Computed values

Calculations on the band of the O-H stretch of OH bonded to Si (2 modes per cell) at the reacting site before the step O-H* + RuCp2 → O-Ru(C5H5)* + CpH on α-cristobalite SiO2(101) with 4.9 single silanols per nm² (1.6 nm² cell) with PBEsol (remark: not checked against measurements) yield an infrared intensity (per cell, field normal to the surface) of 3.4 km/mol. With HSE06, we obtain for K on Zn's site in wurtzite ZnO (space group P63mc) (remark: not checked against measurements) a zero phonon line (electron capture at charge 0) of 2.27 eV, a relaxation energy (electron capture at charge 0) of 0.69 eV, a mean phonon energy (electron capture at charge 0) of 48 meV, a lower bound on the Huang Rhys factor (electron capture at charge 0) of 14.2, a classical barrier to nonradiative capture (electron capture at charge 0) of 0.91 eV and an emission peak if radiative (electron capture at charge 0) of 1.58 eV. With PBE0-D4//rev-vdW-DF2, we obtain for solid Ca(C9H19N4)2 (C9H19N4 has SMILES CC(=CC(C)=NN(C)C)[N-]N(C)C) (molecular crystal, space group P21/c, 4 formula units per primitive cell) (remark: the same calculation in rev-vdW-DF2 missed its lab check on differences between like compounds) a static sublimation energy (no vibrations) of 121.4 kJ/mol, a sublimation enthalpy at 298 K (estimated as the static energy minus 2RT) of 116.5 kJ/mol and a D4 dispersion part of the static sublimation energy of 143.6 kJ/mol. Calculations on indium phosphide (InP) (space group F-43m) (under a constant hydrostatic pressure of 4 GPa, in shear on (111) along [11-2], other stresses relaxed, stress and strain counted from the hydrostatic state) with r²SCAN yield a distance between the In-P neighbours that the load stretches most (at 38.5% shear strain) of 2.570 Å and a distance between the In-P neighbours that the load stretches most (at 42% shear strain) of 2.578 Å. With r²SCAN, we obtain for zinc-blende SiC (3C, F-43m) with 6.25% N substitution on the Si sublattice (3.0×10²¹ dopants/cm³) (periodic array of neutral dopants, at the undoped r2SCAN lattice, site symmetry 3m, no spin-orbit coupling) (remark: not checked against measurements) a magnetic moment per dopant of 1 μB, a magnetic moment on N of 0.20 μB and a magnetic moment on N's neighbors of 0.29 μB. Calculations on the removal of one surface atom as H2O(g) on hydroxylated anatase TiO2(001), with 4.7 terminal OH per nm², after adsorbing 4.7 HF per nm² (1.28 nm² cell) with r2SCAN+rVV10 (remark: not checked against measurements; a rebuilt layer, which a real surface needn't reach; an upper bound) yield a removal energy (at the easiest site found, with any ligands taken from the surface) of 0.98 eV. With scalar-relativistic LDA, we obtain for an isolated neutral Rb–I atom pair (lowest electronic state found, relative to the separate atoms) (remark: not checked against measurements) an interaction energy (0.7 Å apart) of 982.9 eV, an interaction energy (0.8 Å apart) of 597.4 eV, an interaction energy (0.9 Å apart) of 378.5 eV, an interaction energy (1 Å apart) of 250.9 eV, an interaction energy (1.1 Å apart) of 171.8 eV and an interaction energy (1.2 Å apart) of 119.8 eV. With HSE06 on r2SCAN geometries, we obtain for an O atom (bonded to 2 In and 1 Zn at 1.93 to 2.03 Å) in non-crystalline In-Zn oxide of metal composition In:Zn = 5:1 (defect-free, quenched sample 1) (remark: such values missed their lab check; a learned potential made the glass) a quadrupole coupling C_Q of ¹⁷O of 5.61 MHz. With r²SCAN, we obtain for the F_O–V_O pair in sapphire (alumina) (in its lowest form at each charge) (remark: not checked against measurements) a transition level above valence band (0/-1) of 6.39 eV, a pressure coefficient of the transition level's height above the valence band (0/-1) of 29 meV/GPa and a pressure coefficient of the transition level's depth below the conduction band (0/-1) of 21 meV/GPa. With scalar-relativistic PBE0, we obtain for an isolated neutral Cu–Ba atom pair (lowest electronic state found, classical scattering by the repulsive part of the potential, by centre-of-mass energy) (remark: not checked against measurements) a momentum-transfer cross section (at 100 eV) of 4.37 Å², a momentum-transfer cross section (at 300 eV) of 2.80 Å², a momentum-transfer cross section (at 1000 eV) of 1.59 Å² and a momentum-transfer cross section (at 3000 eV) of 0.845 Å². With transition-state theory on optB88-vdW//r2SCAN+rVV10, we obtain for the reaction BuPO3H2 → O2P(OH)Bu* + H* (by O-H scission; BuPO3H2 = butylphosphonic acid) on clean TiSi2(001) with the C54 structure (1.57 nm² cell, gas at 10 Pa) (remark: r2SCAN+rVV10 missed its lab check on sticking probabilities; other bonds change too; the slab has a lower form) a log10 of the reverse rate constant in s⁻¹ (250 °C) of 7.7. With RPBE on rescaled r2SCAN geometries, we obtain for a free-standing (0001) nanofilm (thickness 0.65 nm) of osmium (Os) (space group P63/mmc) (3 atomic layers) (remark: this method missed its lab check on elements' work functions) a work function of 5.04 eV.